Simulation summary

rev-vdW-DF2 gives the surface reaction AlH₃I* → AlH₃* + I* on aluminum-terminated D023-ZrAl₃(110) a Al-I distance in the transition state (breaking bond) of 3.19 Å, a magnitude of the transition state's imaginary frequency (rigid slab) of 33 cm-1, a net Bader charge on the adsorbate in the transition state of -1.80 e and a zero-point correction to the forward barrier of -0.02 eV. rev-vdW-DF2 gives AlI₄* dissociating to AlI₃* + I* on Al/Cu-terminated η2-CuAl(001) (b < c < a) a Al-I distance in the transition state (breaking bond) of 3.58 Å, a magnitude of the transition state's imaginary frequency (rigid slab) of 17 cm-1, a net Bader charge on the adsorbate in the transition state of -1.27 e and a zero-point correction to the forward barrier of 0.00 eV.